Computed values

clean Mo(110), Mo atom (in Cl2Mo; bonded to 2 Cl, and to 4 Mo of the surface) of the adsorbed product of the step MoCl3* → MoCl2* + Cl* (earlier: MoCl5 dissociates at its bond to Cl, then the fragment gives Cl to the face), θ = 0.89 nm⁻² by r2SCAN on r2SCAN+rVV10 geometries (remark: the product may have lower forms) → Bader charge on Mo in the ground state 0.49 e, Bader atomic charge q(Mo) in the core-hole final state, hole charge counted 0.16 e, gain in QTAIM electron population of the adsorbate due to the core hole (exaggerates the charge transfer) 1.27